With rVV10, we obtain for a two-dimensional crystal of AuHO₂ (No. 31) (1-layer slab) (remark: doubtful) an ionization energy of 6.55 eV. Calculations on a two-dimensional crystal of HfSSe (No. 160) (1-layer slab) with PBE0@PBE (remark: doubtful) yield an ionization energy of 7.34 eV. With HSEsol, we obtain for a sheet of ZrSnS4 (C2/m) (2 layers) an ionization energy of 7.20 eV. Calculations on ordered ZnS₀.₅Se₀.₅ (11-20) (No. 160) (t_film = 7.8 Å) with HSE06 yield an ionization energy of 6.52 eV. Calculations on rock-salt LiH (110) (t_film = 4.2 Å) with HSE03 yield an ionization energy of 4.47 eV. Calculations on hexagonal BaCl₂ (10-10) (t_film = 20.8 Å) with PBE yield an ionization energy of 6.83 eV. With r²SCAN, we obtain for the (001) surface of α-cristobalite SiO2 (P43212) (12.0 Å film) an ionization energy of 8.22 eV. Experiment gives SiO2 (amorphous) an ionisation energy of 9.4 eV. With PBEsol, we obtain for perovskite LuCrO₃ (100) (t_film = 8.2 Å) (remark: not the ground state) an ionization energy of 4.01 eV. Calculations on a (100)-cut slab of LaZnSbO (≈8-Å-thick layer with the outermost Sb substituted by Bi, indices in the ordered crystal's lattice basis) with WC yield an ionization energy of 2.81 eV. With PBE+D3(BJ), we obtain for a two-dimensional crystal of Sb₆STe₈ (No. 12) (1-layer slab) an ionization energy of 4.91 eV. Calculations on a (110)-cut slab of SrF₂ (~8 Å thick, outermost Sr replaced by Pb) with HSE06@PBE yield an ionization energy of 7.21 eV. With vdW-DF-C09, we obtain for ordered Zr₀.₅Ti₀.₅O₂ (001) (No. 4) (t_film = 10.3 Å) an ionization energy of 4.18 eV. Calculations on Zn₂PI (11-20) (No. 160) (t_film = 8.1 Å) with PBEsol yield an ionization energy of 5.46 eV. Calculations on a two-dimensional crystal of HfS₃ (No. 11) (2 ML) with optB86b-vdW yield an ionization energy of 6.03 eV. Calculations on a two-dimensional crystal of ordered Hf₀.₅Ti₀.₅S₂ (No. 10) (2 ML) with PBE+D3(BJ) yield an ionization energy of 6.00 eV. Calculations on the (10-10) surface of wurtzite InP (P63mc) (10.7 Å film) with HSE06@PBE yield an ionization energy of 5.49 eV. Measurements on InP (phase not stated) find an ionisation energy of 5.69 eV (photothreshold).